DFT results

alpha-quartz silicon(IV) oxide [P3<sub>2</sub>21], C dopant on a Si site, charge -1, spin 1/2, about C1 symmetry, nucleus: O with 1 C at 1.36 Å and 1 Si at 1.63 Å, 1.36 Å from the atom with the most spin, the lower in isotropic coupling's size of 2 such
functional: hybrid DFT (HSE06)
remark: this charge is never the stable one
a<sub>iso</sub>(¹⁷O): -5.92 MHz
electron–nuclear dipolar coupling constant T for ¹⁷O (A∥ = A<sub>iso</sub> + 2T): -18.3 MHz
electric quadrupole interaction constant eQV_zz/h of O-17: -9.17 MHz
η<sub>Q</sub>: 0.43
atomic spin population (Voronoi partitioning): 0.094 electrons
integrated s spin density inside the atomic PAW sphere: 0.001 electrons

monoclinic hafnium(IV) oxide, Mn dopant on a Hf site, charge -2, spin 5/2, about C1 symmetry, nucleus: O with 2 Hf at 1.98 to 1.99 Å and 1 Mn at 2.24 Å, 2.24 Å from the atom with the most spin
functional: hybrid DFT (HSE06)
a<sub>iso</sub>(¹⁷O): -6.71 MHz
electron–nuclear dipolar coupling constant T for ¹⁷O (A∥ = A<sub>iso</sub> + 2T): -1.36 MHz
atomic spin population (Voronoi partitioning): 0.043 electrons
integrated s spin density inside the atomic PAW sphere: 0.004 electrons
PAW-sphere p spin population of the atom: 0.024 electrons

alpha-Al2O3 [R-3c], interstitial H next to interstitial O, charge 0, spin 1/2, about C1 symmetry, nucleus: O with 4 Al at 1.84 to 2.00 Å, 2.18 Å from the atom with the most spin
functional: r2SCAN on HSE06 geometries
remark: this charge is never the stable one; in a test radical the isotropic part was over 25% off the all-electron value
a<sub>iso</sub>(¹⁷O): -30.1 MHz
electron–nuclear dipolar coupling constant T for ¹⁷O (A∥ = A<sub>iso</sub> + 2T): -9.04 MHz